Task: estimate the DFT (r2SCAN) result for Ba2CdAs2 (Ibam) (+1.5% shear strain between [001] and [010]).
Answer: energy difference ΔE with respect to the unstrained lattice 0.350 meV atom⁻¹ and shear stress τ 0.228 GPa

Q: What does MACE-MPA-0 (machine-learned potential) give for W6Mo3Cr3C7N5 (P1) (+1% biaxial strain in the (001) plane, other dimensions held)?
A: The energy difference ΔE with respect to the unstrained lattice is 4.864 meV atom⁻¹ and the direction-averaged in-plane stress σ_ip (positive for tension) is 7.734 GPa.

Q: What does r2SCAN+rVV10 give for PbBi₂S₄ (R-3m) (biaxial ε_∥ = -3%, (0001) plane)?
A: The energy difference ΔE with respect to the unstrained lattice is 15.33 meV atom⁻¹ and the direction-averaged in-plane stress σ_ip (positive for tension) is -3.182 GPa.

Task: estimate the OFR2 result for rhombohedral perovskite LaGaO₃ (strained +1.8% in shear between [0001] and [1-100]).
Answer: energy difference ΔE with respect to the unstrained lattice 1.242 meV atom⁻¹ and shear stress τ 1.387 GPa

Task: estimate the rVV10 result for Lu₂Br₅ (P2₁/m) (+3% axial strain along [010] at fixed cross-section).
Answer: energy difference ΔE with respect to the unstrained lattice 5.254 meV atom⁻¹ and applied uniaxial stress (σ > 0 for tension) 1.855 GPa

Task: estimate the DFT (r2SCAN) result for LuNbSe₄ (C2/c) (biaxial ε_∥ = +1%, (001) plane).
Answer: energy difference ΔE with respect to the unstrained lattice 1.165 meV atom⁻¹ and direction-averaged in-plane stress σ_ip (positive for tension) 0.882 GPa

Q: What does PET-OMAD-S (machine-learned potential) give for Na₄TeO₅ (I4) (biaxial ε_∥ = +1%, (110) plane)?
A: The energy difference ΔE with respect to the unstrained lattice is 0.785 meV atom⁻¹ and the direction-averaged in-plane stress σ_ip (positive for tension) is 0.915 GPa.

Task: estimate the DFT (r2SCAN) result for SnSi₇C₂Ge₆ (R3m) (biaxial ε_∥ = -0.8%, (0001) plane).
Answer: energy difference ΔE with respect to the unstrained lattice 1.819 meV atom⁻¹ and direction-averaged in-plane stress σ_ip (positive for tension) -1.823 GPa